{"compound": "B2 H10 N2", "space_group": "Pc, no. 7", "method": "r²SCAN", "mass per unit volume [g/cm³]": 0.94, "E_hull (compound itself excluded from the hull) [meV/atom]": 54, "cohesive energy of the solid [eV/atom]": 3.58}